Relaxed structures from a DFT study of interstitial La at the perfect screw dislocation in Si (Fd-3m)

They can include metastable forms and reference structures, such as a clean host or a free molecule. Learned potentials proposed many of the starting structures, and made any amorphous part.

The defect in the dipole's cell (LaSi576, charge +1), relaxed in r2SCAN:
577
Lattice="20.3435 -18.8596 1.9249 19.8426 18.8596 -1.9245 0 0 15.3992" pbc="T T T"
Si 28.89 9.817 -0.953
Si 13.283 8.969 -0.709
Si 26.657 9.071 -0.736
Si 13.279 6.612 -0.636
Si 15.504 9.771 -0.56
Si 24.412 13.013 -0.575
Si 17.761 5.874 -0.464
Si 24.434 5.927 -0.527
Si 19.973 9.038 -0.494
Si 22.193 9.846 -0.534
Si 15.504 12.129 -0.531
Si 22.191 12.204 -0.484
Si 19.978 6.683 -0.45
Si 17.722 12.932 -0.448
Si 17.788 3.52 -0.321
Si 17.704 15.286 -0.314
Si 19.914 16.103 -0.291
Si 13.568 -0.456 0.046
Si 26.673 -0.386 0.042
Si 15.733 0.358 -0.032
Si 39.055 0.385 0.005
Si 19.846 18.454 -0.044
Si 32.448 0.322 0.07
Si 5.599 0.441 0.083
Si 24.642 -3.509 0.396
Si 13.504 -2.814 0.359
Si 30.458 -0.851 0.359
Si 5.487 2.785 0.359
Si 34.523 3.473 0.418
Si 26.863 -2.707 0.541
Si 11.319 -3.703 0.644
Si 28.717 0.587 0.621
Si 32.295 2.667 0.579
Si 7.719 3.506 0.607
Si 11.308 -6.022 0.72
Si 7.712 5.88 0.7
Si 29.161 -6.674 0.832
Si 30.007 6.678 0.861
Si 30.019 9.037 0.926
Si 9.055 -6.684 1.046
Si 9.927 6.646 1.045
Si 9.929 9.009 0.961
Si 31.397 -5.96 1.163
Si 31.367 -3.596 1.231
Si 27.751 6.018 1.177
Si 12.169 9.738 1.187
Si 25.542 9.856 1.235
Si 12.204 2.675 1.347
Si 27.695 3.701 1.321
Si 14.412 5.835 1.333
Si 25.545 12.219 1.299
Si 6.765 -2.664 1.379
Si 16.632 6.642 1.436
Si 23.317 6.712 1.407
Si 16.628 8.998 1.382
Si 23.316 9.068 1.374
Si 18.848 9.803 1.429
Si 14.389 12.902 1.388
Si 4.546 -3.484 1.5
Si 33.587 -2.804 1.526
Si 14.426 3.479 1.486
Si 21.099 5.905 1.483
Si 18.843 12.158 1.47
Si 21.059 12.967 1.464
Si 10.288 -0.551 1.605
Si 18.907 2.733 1.638
Si 25.527 2.785 1.556
Si 21.116 3.549 1.618
Si 21.033 15.321 1.605
Si 33.613 -0.46 1.913
Si 23.316 -0.389 1.929
Si 2.195 0.416 1.907
Si 12.408 0.352 1.883
Si 18.976 0.383 1.901
Si 25.478 0.427 1.863
Si 16.774 -0.436 1.952
Si 6.68 -0.34 2.028
Si 35.796 0.36 1.967
Si 19.159 -16.124 2.188
Si 21.371 -15.307 2.205
Si 21.274 -3.545 2.209
Si 16.831 -2.788 2.184
Si 21.35 -12.952 2.334
Si 19.089 -6.704 2.338
Si 21.307 -5.899 2.347
Si 14.619 -3.592 2.289
Si 23.484 -2.73 2.255
Si 35.671 2.704 2.286
Si 4.363 3.573 2.285
Si 16.885 -12.221 2.38
Si 23.569 -12.149 2.407
Si 16.877 -9.863 2.427
Si 23.57 -9.79 2.438
Si 19.099 -9.06 2.382
Si 14.633 -5.946 2.42
Si 14.659 -13.023 2.48
Si 25.801 -6.627 2.508
Si 10.156 -2.774 2.513
Si 12.414 -9.09 2.627
Si 25.79 -8.984 2.573
Si 12.418 -6.742 2.632
Si 28.05 -3.486 2.562
Si 31.145 3.517 2.61
Si 28.039 -5.857 2.692
Si 8.814 2.864 2.654
Si 31.152 5.875 2.714
Si 8.713 0.559 2.933
Si 28.891 9.836 2.906
Si 7.935 -5.864 3.037
Si 28.711 0.663 3.035
Si 11.061 5.842 3.038
Si 32.525 -6.777 3.098
Si 30.261 -2.729 3.117
Si 13.293 8.96 3.147
Si 26.655 9.096 3.143
Si 7.947 -3.496 3.156
Si 28.893 2.958 3.168
Si 11.062 3.477 3.181
Si 13.292 6.609 3.222
Si 26.642 6.746 3.156
Si 24.427 5.94 3.332
Si 15.509 9.77 3.293
Si 22.19 9.84 3.315
Si 15.51 12.126 3.321
Si 24.409 13.001 3.265
Si 34.716 -3.601 3.442
Si 17.755 5.867 3.386
Si 19.974 6.677 3.399
Si 19.97 9.033 3.355
Si 22.187 12.197 3.364
Si 17.727 12.93 3.405
Si 3.397 -2.718 3.483
Si 15.563 2.696 3.474
Si 17.778 3.511 3.528
Si 24.424 3.586 3.471
Si 17.704 15.285 3.538
Si 36.931 -2.793 3.555
Si 22.22 2.769 3.569
Si 19.913 16.104 3.565
Si 3.244 -0.378 3.82
Si 36.929 -0.443 3.833
Si 26.698 -0.338 3.773
Si 15.609 0.354 3.832
Si 22.255 0.419 3.829
Si 19.864 18.453 3.845
Si 13.383 -0.461 3.932
Si 20.077 -0.407 3.855
Si 5.409 0.435 3.897
Si 32.507 0.366 3.876
Si 39.119 0.383 3.859
Si 22.496 -16.095 4.103
Si 18.041 -15.34 4.148
Si 17.948 -3.574 4.125
Si 20.156 -2.758 4.102
Si 30.379 -0.543 4.133
Si 24.637 -3.491 4.238
Si 13.494 -2.805 4.209
Si 5.473 2.793 4.21
Si 18.015 -12.985 4.283
Si 24.689 -12.933 4.334
Si 20.234 -12.179 4.27
Si 20.224 -9.823 4.309
Si 22.447 -9.019 4.348
Si 15.757 -6.726 4.333
Si 22.44 -6.661 4.295
Si 17.974 -5.927 4.256
Si 26.859 -2.672 4.348
Si 34.532 3.492 4.267
Si 13.543 -12.232 4.448
Si 15.761 -9.082 4.368
Si 24.663 -5.854 4.388
Si 32.311 2.685 4.413
Si 26.912 -12.153 4.503
Si 13.542 -9.881 4.507
Si 26.914 -9.798 4.513
Si 11.261 -3.525 4.46
Si 7.658 3.682 4.493
Si 11.268 -5.899 4.557
Si 7.671 6 4.565
Si 29.156 -6.692 4.674
Si 30.012 6.675 4.703
Si 29.145 -9.05 4.755
Si 9.933 9.016 4.809
Si 30.021 9.034 4.773
Si 9.052 -6.661 4.905
Si 9.924 6.66 4.889
Si 31.404 -6.016 4.984
Si 31.401 -3.688 5.016
Si 27.777 5.964 5.047
Si 12.172 9.74 5.035
Si 27.76 3.618 5.15
Si 25.526 9.883 5.093
Si 6.773 -2.695 5.201
Si 12.214 2.645 5.227
Si 14.411 5.825 5.194
Si 16.629 8.995 5.235
Si 23.31 9.072 5.228
Si 25.53 12.235 5.157
Si 14.389 12.903 5.235
Si 4.552 -3.502 5.339
Si 14.434 3.464 5.348
Si 21.092 5.908 5.336
Si 16.632 6.637 5.29
Si 23.308 6.716 5.263
Si 18.85 9.802 5.282
Si 18.847 12.159 5.323
Si 21.066 12.97 5.316
Si 33.589 -2.809 5.362
Si 25.556 2.802 5.391
Si 8.69 0.53 5.454
Si 18.901 2.735 5.49
Si 21.109 3.554 5.474
Si 21.041 15.326 5.455
Si 6.57 -0.372 5.735
Si 33.657 -0.45 5.709
Si 18.971 0.384 5.741
Si 25.584 0.451 5.667
Si 16.782 -0.437 5.763
Si 23.392 -0.375 5.764
Si 2.217 0.414 5.814
Si 35.83 0.355 5.786
Si 12.303 0.321 5.878
Si 19.174 -16.127 6.034
Si 16.828 -2.787 6.028
Si 21.383 -15.314 6.052
Si 14.617 -3.594 6.137
Si 21.281 -3.536 6.059
Si 23.493 -2.719 6.103
Si 35.687 2.695 6.118
Si 4.36 3.572 6.142
Si 21.358 -12.959 6.183
Si 16.889 -12.21 6.231
Si 19.103 -9.052 6.234
Si 19.093 -6.697 6.191
Si 21.312 -5.891 6.197
Si 14.668 -13.012 6.333
Si 23.576 -12.157 6.257
Si 16.881 -9.854 6.279
Si 23.567 -9.802 6.287
Si 25.787 -6.661 6.348
Si 14.635 -5.947 6.263
Si 25.794 -9.022 6.415
Si 12.412 -6.726 6.435
Si 28.011 -3.517 6.378
Si 8.822 2.753 6.362
Si 31.125 3.49 6.443
Si 12.411 -9.082 6.45
Si 28.013 -5.883 6.526
Si 10.166 -2.882 6.506
Si 30.357 -0.588 6.621
Si 31.139 5.859 6.558
Si 10.268 -0.577 6.783
Si 28.889 9.828 6.751
Si 32.529 -6.779 6.94
Si 7.918 -5.858 6.897
Si 30.259 -2.905 6.879
Si 11.043 5.843 6.882
Si 7.918 -3.494 7.035
Si 28.891 2.823 7.032
Si 11.03 3.476 7.004
Si 26.636 6.764 6.977
Si 13.284 8.968 7.003
Si 26.65 9.105 6.98
Si 13.279 6.61 7.071
Si 15.504 9.77 7.143
Si 24.413 13.012 7.13
Si 17.763 5.874 7.241
Si 24.431 5.941 7.18
Si 19.974 9.039 7.209
Si 22.194 9.847 7.17
Si 15.504 12.128 7.171
Si 22.191 12.205 7.219
Si 34.717 -3.6 7.277
Si 3.416 -2.721 7.328
Si 15.581 2.7 7.335
Si 24.44 3.586 7.312
Si 19.98 6.683 7.255
Si 17.722 12.932 7.255
Si 36.928 -2.794 7.405
Si 22.233 2.77 7.415
Si 17.789 3.52 7.385
Si 17.701 15.287 7.387
Si 19.911 16.103 7.413
Si 32.368 0.305 7.588
Si 3.376 -0.378 7.692
Si 20.082 -0.403 7.704
Si 26.591 -0.394 7.657
Si 36.898 -0.446 7.681
Si 15.737 0.36 7.676
Si 22.287 0.419 7.666
Si 39.079 0.383 7.71
Si 19.839 18.454 7.673
Si 13.572 -0.454 7.751
Si 5.599 0.44 7.787
Si 28.68 0.574 7.754
Si 22.493 -16.093 7.966
Si 18.05 -15.341 7.991
Si 17.946 -3.566 7.974
Si 20.158 -2.754 7.952
Si 18.019 -12.987 8.128
Si 20.236 -12.181 8.115
Si 22.436 -6.668 8.144
Si 17.97 -5.922 8.107
Si 24.629 -3.514 8.081
Si 13.507 -2.812 8.061
Si 5.487 2.785 8.061
Si 34.529 3.461 8.092
Si 24.691 -12.934 8.195
Si 20.225 -9.826 8.156
Si 15.756 -9.081 8.218
Si 22.446 -9.024 8.196
Si 15.75 -6.724 8.185
Si 24.658 -5.871 8.231
Si 26.844 -2.708 8.193
Si 32.312 2.633 8.209
Si 13.53 -12.227 8.294
Si 11.321 -3.699 8.346
Si 7.718 3.507 8.308
Si 26.905 -12.137 8.402
Si 13.528 -9.862 8.353
Si 26.907 -9.789 8.389
Si 11.31 -6.017 8.421
Si 7.712 5.882 8.401
Si 29.147 -6.692 8.515
Si 30.017 6.682 8.546
Si 29.142 -9.051 8.605
Si 30.024 9.04 8.624
Si 9.056 -6.675 8.748
Si 9.927 6.65 8.746
Si 9.927 9.014 8.662
Si 31.392 -6.009 8.814
Si 31.39 -3.678 8.853
Si 27.745 3.705 8.932
Si 27.765 6.025 8.872
Si 12.161 9.761 8.89
Si 12.203 2.676 9.049
Si 14.411 5.839 9.039
Si 25.541 9.864 8.952
Si 25.545 12.225 9.009
Si 6.765 -2.664 9.081
Si 16.631 6.644 9.138
Si 23.317 6.715 9.114
Si 16.626 9.001 9.085
Si 23.316 9.072 9.079
Si 18.846 9.805 9.132
Si 14.38 12.911 9.085
Si 4.546 -3.485 9.204
Si 33.574 -2.835 9.198
Si 25.572 2.806 9.238
Si 14.425 3.482 9.191
Si 21.101 5.906 9.188
Si 18.841 12.16 9.173
Si 21.057 12.968 9.166
Si 10.287 -0.549 9.304
Si 18.914 2.734 9.344
Si 21.125 3.55 9.326
Si 21.03 15.321 9.307
Si 33.518 -0.478 9.464
Si 23.372 -0.377 9.645
Si 35.743 0.331 9.617
Si 2.19 0.414 9.617
Si 12.406 0.353 9.584
Si 18.987 0.385 9.617
Si 25.55 0.448 9.553
Si 16.782 -0.435 9.661
Si 6.68 -0.339 9.731
Si 19.162 -16.126 9.887
Si 21.372 -15.307 9.907
Si 21.285 -3.539 9.909
Si 16.835 -2.787 9.887
Si 21.351 -12.952 10.035
Si 19.094 -6.701 10.038
Si 21.314 -5.894 10.047
Si 14.622 -3.59 9.991
Si 23.499 -2.723 9.954
Si 35.656 2.679 9.965
Si 4.362 3.574 9.987
Si 16.885 -12.223 10.076
Si 23.569 -12.149 10.108
Si 16.879 -9.864 10.125
Si 23.568 -9.791 10.138
Si 19.101 -9.059 10.081
Si 14.636 -5.944 10.121
Si 14.663 -13.033 10.166
Si 25.794 -6.631 10.2
Si 28.027 -3.495 10.227
Si 10.156 -2.772 10.214
Si 28.807 0.574 10.175
Si 31.169 3.499 10.236
Si 12.418 -9.087 10.325
Si 25.789 -8.986 10.27
Si 12.42 -6.739 10.332
Si 28.031 -5.865 10.374
Si 30.761 -0.625 10.398
Si 8.813 2.866 10.355
Si 31.159 5.862 10.393
Si 8.713 0.561 10.634
Si 28.894 9.833 10.604
Si 7.936 -5.861 10.74
Si 30.283 -2.87 10.723
Si 28.938 2.861 10.745
Si 11.059 5.847 10.739
Si 32.507 -6.744 10.799
Si 26.664 9.08 10.85
Si 7.948 -3.494 10.858
Si 11.06 3.481 10.881
Si 13.286 6.624 10.923
Si 26.658 6.721 10.857
Si 13.283 8.983 10.851
Si 24.437 5.936 11.033
Si 15.505 9.779 10.993
Si 22.189 9.841 11.017
Si 15.501 12.137 11.021
Si 24.407 13.005 10.97
Si 34.708 -3.59 11.129
Si 17.755 5.868 11.087
Si 19.973 6.678 11.1
Si 19.969 9.034 11.056
Si 22.187 12.198 11.066
Si 17.721 12.936 11.105
Si 3.396 -2.717 11.185
Si 15.563 2.695 11.173
Si 17.778 3.512 11.228
Si 24.457 3.582 11.162
Si 17.695 15.291 11.239
Si 36.92 -2.788 11.254
Si 22.247 2.767 11.271
Si 19.906 16.106 11.265
Si 26.856 -0.331 11.449
Si 3.244 -0.378 11.526
Si 36.854 -0.439 11.526
Si 15.604 0.353 11.532
Si 22.305 0.418 11.546
Si 32.558 0.387 11.516
Si 19.842 18.455 11.54
Si 13.38 -0.461 11.632
Si 20.111 -0.405 11.565
Si 5.409 0.437 11.6
Si 39.067 0.378 11.563
Si 22.494 -16.095 11.806
Si 18.029 -15.352 11.846
Si 17.956 -3.573 11.826
Si 20.167 -2.757 11.805
Si 24.653 -3.482 11.936
Si 13.492 -2.805 11.909
Si 5.474 2.795 11.911
Si 18.008 -12.994 11.98
Si 24.69 -12.931 12.035
Si 20.229 -12.182 11.969
Si 20.224 -9.824 12.008
Si 22.448 -9.017 12.048
Si 15.759 -6.728 12.033
Si 22.448 -6.656 11.996
Si 17.978 -5.927 11.957
Si 26.887 -2.67 12.043
Si 34.538 3.477 11.965
Si 13.548 -12.241 12.134
Si 15.762 -9.085 12.066
Si 24.675 -5.849 12.088
Si 32.297 2.703 12.084
Si 26.913 -12.148 12.204
Si 13.543 -9.887 12.203
Si 26.915 -9.791 12.213
Si 11.26 -3.526 12.16
Si 7.659 3.685 12.194
Si 11.269 -5.901 12.257
Si 7.672 6.005 12.266
Si 29.148 -6.673 12.372
Si 30.025 6.656 12.383
Si 29.144 -9.037 12.454
Si 9.931 9.029 12.51
Si 30.022 9.021 12.468
Si 9.053 -6.664 12.605
Si 9.924 6.669 12.588
Si 31.382 -5.954 12.69
Si 31.388 -3.6 12.722
Si 27.816 5.883 12.723
Si 12.161 9.777 12.737
Si 27.811 3.497 12.833
Si 25.529 9.875 12.79
Si 6.773 -2.694 12.901
Si 12.213 2.646 12.925
Si 14.409 5.827 12.888
Si 16.626 8.998 12.932
Si 23.312 9.068 12.926
Si 25.532 12.229 12.856
Si 14.382 12.914 12.938
Si 4.551 -3.499 13.042
Si 14.432 3.465 13.044
Si 21.094 5.906 13.033
Si 16.629 6.639 12.987
Si 23.311 6.711 12.96
Si 18.848 9.805 12.98
Si 18.845 12.161 13.02
Si 21.064 12.972 13.013
Si 33.589 -2.814 13.066
La 29.883 0.57 13.077
Si 25.576 2.788 13.093
Si 8.692 0.532 13.153
Si 18.906 2.734 13.185
Si 21.116 3.552 13.167
Si 21.041 15.328 13.151
Si 6.573 -0.371 13.434
Si 18.97 0.382 13.431
Si 25.712 0.45 13.38
Si 33.532 -0.472 13.455
Si 16.78 -0.44 13.456
Si 23.476 -0.377 13.476
Si 2.202 0.415 13.511
Si 35.738 0.354 13.497
Si 12.299 0.321 13.576
Si 19.16 -16.13 13.735
Si 16.827 -2.789 13.725
Si 21.374 -15.317 13.752
Si 14.616 -3.597 13.835
Si 21.296 -3.533 13.76
Si 23.516 -2.72 13.811
Si 35.663 2.695 13.835
Si 4.359 3.573 13.841
Si 21.354 -12.961 13.883
Si 16.884 -12.219 13.929
Si 19.102 -9.055 13.934
Si 19.097 -6.698 13.891
Si 21.319 -5.89 13.899
Si 14.657 -13.021 14.028
Si 23.574 -12.156 13.957
Si 16.878 -9.86 13.978
Si 23.569 -9.799 13.987
Si 14.634 -5.951 13.961
Si 12.411 -9.091 14.147
Si 25.797 -9.016 14.117
Si 12.411 -6.733 14.134
Si 25.794 -6.651 14.055
Si 27.997 -3.501 14.099
Si 8.823 2.754 14.06
Si 28.023 -5.872 14.237
Si 10.165 -2.883 14.205
Si 31.11 3.5 14.195
Si 31.127 5.873 14.263
Si 10.266 -0.578 14.483
Si 7.919 -5.86 14.596
Si 30.229 -2.855 14.6
Si 11.043 5.845 14.579
Si 32.507 -6.727 14.656
Si 7.917 -3.495 14.734
Si 11.03 3.477 14.702
Si 26.65 6.717 14.653
Si 28.875 2.802 14.855
Si 34.709 -3.591 14.997
Si 3.414 -2.717 15.026
Si 15.58 2.698 15.028
Si 24.442 3.573 15.011
Si 36.921 -2.787 15.108
Si 22.231 2.765 15.108
Si 22.285 0.413 15.342
Si 3.375 -0.375 15.384
Si 20.078 -0.407 15.385
Si 36.861 -0.438 15.383
Si 20.157 -2.757 15.647
Si 22.49 -16.092 15.664
Si 18.036 -15.347 15.694
Si 17.945 -3.569 15.671
Si 18.01 -12.991 15.829
Si 20.23 -12.184 15.815
Si 22.441 -6.667 15.847
Si 17.968 -5.925 15.805
Si 24.692 -12.931 15.894
Si 20.224 -9.828 15.856
Si 15.754 -9.086 15.918
Si 22.446 -9.023 15.897
Si 15.747 -6.728 15.884
Si 24.664 -5.867 15.939
Si 13.529 -12.236 15.998
Si 26.907 -12.131 16.102
Si 13.523 -9.868 16.054
Si 26.912 -9.781 16.091
Si 29.147 -9.037 16.309
